First-principles data

compound; case; functional; remark; A_iso(¹¹⁵In) [MHz]; anisotropic ¹¹⁵In hyperfine interaction constant b (A∥ = a + 2b) [MHz]
bixbyite In2O3; Mo-Al pair (Mo_In–Al_In), charge +1, spin 1, on the In site with 6 O at a mean 2.18 Å and the In site with 6 O at a mean 2.19 Å, about C1 symmetry, nucleus: In with 6 O at 2.16 to 2.28 Å, 3.38 Å from the atom with the most spin; HSE06; the isotropic part lacks core polarization; 115; 1.76